MgSnO3 (C2/m), (001) surface, 6.0 Å film by PBEsol => average nearest-neighbor distance 1.978 Å, geometric slab thickness excluding atomic radii 4.575 Å, shortest nearest-neighbor distance 1.920 Å